Calculated properties

Q: What does DFT-HSE06 give for Pt(110) contact on β-Ga2O3(100) with Ga replaced by Si at the interface (areal density 1.89 × 10¹⁴ cm⁻²) (remark: a lone dopant may differ; an idealized interface; the same calculation in r2SCAN failed its lab check on Si and Ge)?
A: The segregation energy (from the interior of β-Ga2O3) is -1.06 eV and the shift of the electron barrier (doped less clean) is -0.64 eV.

Task: estimate the DFT-r2SCAN result for In in place of Si at the interface of TiSi(001) on Si(111) (1.95×10¹⁴ per cm²) (remark: a nearly equal site gives another shift; the contact is strongly strained; an idealized interface; this method failed its lab check).
Answer: segregation energy (from the interior of Si) -0.88 eV, segregation energy (from the interior of TiSi) -0.96 eV and partition energy (inside TiSi less inside Si) 0.08 eV

Q: What does DFT-r2SCAN give for As in place of Si at the interface of TiSi(010) on Si(110) (1.59×10¹⁴ per cm²) (remark: the contact is strongly strained; an idealized interface; this method failed its lab check)?
A: The segregation energy (from the interior of Si) is -1.03 eV, the segregation energy (from the interior of TiSi) is -0.75 eV and the partition energy (inside TiSi less inside Si) is -0.28 eV.

Task: estimate the DFT-r2SCAN result for interfacial Ti_Ni in NiGe(010)/Ge(001) (areal density 1.55 × 10¹⁴ cm⁻²) (remark: an idealized interface; this method failed its lab check).
Answer: segregation energy (from the interior of NiGe) -0.85 eV

Q: What does DFT-HSE06 give for C49-TiSi2(021)/Si(110):S_Si, interface site (areal density 1.19 × 10¹⁴ cm⁻²) (remark: another sort of site lies lower; the contact is strongly strained; an idealized interface; the same calculation in r2SCAN failed its lab check)?
A: The segregation energy (from the interior of Si) is -2.40 eV, the segregation energy (from the interior of C49-TiSi2) is -1.34 eV and the partition energy (inside C49-TiSi2 less inside Si) is -1.06 eV.

Q: What does DFT-HSE06 give for an interstitial copper impurity at the film-substrate interface of GaP on Si(001) (areal density 1.69 × 10¹⁴ cm⁻²)?
A: The segregation energy (from the interior of Si) is 0.01 eV, the segregation energy (from the interior of GaP) is -0.68 eV and the partition energy (inside GaP less inside Si) is 0.69 eV.

Task: estimate the DFT-r2SCAN result for Au(001) contact on β-Ga2O3(100) with O replaced by F at the interface (areal density 2.83 × 10¹⁴ cm⁻²) (remark: a lone dopant may differ; an idealized interface; this method failed its lab check on Si and Ge).
Answer: segregation energy (from the interior of β-Ga2O3) -0.96 eV and shift of the electron barrier (doped less clean) -0.07 eV

Task: estimate the DFT-r2SCAN result for selenium occupying Ge or Si lattice sites at the interface of Si0.75Ge0.25 on (110)-oriented silicon (areal density 0.6 × 10¹⁴ cm⁻²) (remark: the alloy is an ordered stand-in).
Answer: segregation energy (from the interior of Si) -0.07 eV and segregation energy (from the interior of Si0.75Ge0.25) 0.02 eV

Q: What does DFT-r2SCAN give for Bi substituting for Si at the C54-TiSi2(010)/Si(001) interface (areal density 0.67 × 10¹⁴ cm⁻²) (remark: the contact is strongly strained; the reference site may not be converged; an idealized interface; this method failed its lab check)?
A: The segregation energy (from the interior of Si) is -1.10 eV and the segregation energy (from the interior of C54-TiSi2) is -1.13 eV.

Q: What does DFT-r2SCAN give for Ge in place of Si at the interface of TiSi(111) on Si(001) (0.56×10¹⁴ per cm²) (remark: an idealized interface; this method failed its lab check)?
A: The segregation energy (from the interior of Si) is -0.12 eV, the segregation energy (from the interior of TiSi) is -0.45 eV and the shift of the electron barrier (doped less clean) is -0.01 eV.

Task: estimate the DFT-r2SCAN result for boron occupying Ge or Si lattice sites at the interface of Si0.75Ge0.25 on (110)-oriented silicon (areal density 1.19 × 10¹⁴ cm⁻²) (remark: the alloy is an ordered stand-in).
Answer: segregation energy (from the interior of Si) -0.12 eV, segregation energy (from the interior of Si0.75Ge0.25) 0.03 eV and partition energy (inside Si0.75Ge0.25 less inside Si) -0.15 eV

Q: What does DFT-HSE06 give for Ru in place of Ni at the interface of NiSi(010) on Si(001) (1.69×10¹⁴ per cm²) (remark: an idealized interface; the same calculation in r2SCAN failed its lab check)?
A: The segregation energy (from the interior of NiSi) is -0.34 eV and the shift of the electron barrier (doped less clean) is 0.12 eV.

Q: What does DFT-HSE06 give for substitutional Se on the Si site at the NiSi(212)/Si(001) interface (areal density 1.69 × 10¹⁴ cm⁻²) (remark: the contact is strongly strained; an idealized interface; the same calculation in r2SCAN failed its lab check)?
A: The segregation energy (from the interior of Si) is -1.59 eV, the segregation energy (from the interior of NiSi) is -1.32 eV and the partition energy (inside NiSi less inside Si) is -0.27 eV.

Q: What does DFT-r2SCAN give for Sc substituting for Ga or In at the In0.5Ga0.5P/GaAs(001) interface (areal density 1.56 × 10¹⁴ cm⁻²)?
A: The segregation energy (from the interior of GaAs) is -0.37 eV, the segregation energy (from the interior of In0.5Ga0.5P) is 0.12 eV, the partition energy (inside In0.5Ga0.5P less inside GaAs) is -0.48 eV and the shift of the band offsets (In0.5Ga0.5P less GaAs) is 0.01 eV.

Task: estimate the DFT-r2SCAN result for substitutional Sb on the As site at the Al0.25Ga0.75As/GaAs(001) interface (areal density 1.56 × 10¹⁴ cm⁻²).
Answer: segregation energy (from the interior of GaAs) 0.00 eV, segregation energy (from the interior of Al0.25Ga0.75As) -0.08 eV, partition energy (inside Al0.25Ga0.75As less inside GaAs) 0.08 eV and shift of the band offsets (Al0.25Ga0.75As less GaAs) 0.00 eV

Task: estimate the DFT-HSE06 result for substitutional Se on the As site at the AlAs/GaAs(001) interface (areal density 1.56 × 10¹⁴ cm⁻²).
Answer: segregation energy (from the interior of GaAs) -0.10 eV, segregation energy (from the interior of AlAs) 0.05 eV and partition energy (inside AlAs less inside GaAs) -0.15 eV